Simulation summary

At the r²SCAN level, the (001) surface plane of UTcC2 (space group Pnma) (film thickness 16.4 Å) shows a surface energy of 2.71 J/m2.